How well do first-principles methods describe BiMgVO5 (P21/c)?

### Density
| source | value | notes |
|---|---|---|
| r2SCAN+rVV10 | 5.52 g/cm³ | calculated |
| DFT-r2SCAN | 5.44 g/cm³ | calculated |
| DFT-HSE06 | 5.41 g/cm³ | calculated |
| r2SCAN+U | 5.43 g/cm³ | calculated |
| DFT-PBEsol | 5.447 g/cm³ | calculated |
| experiment | 5.455 g/cm³ | powder, calculated from X-ray cell, X-ray diffraction |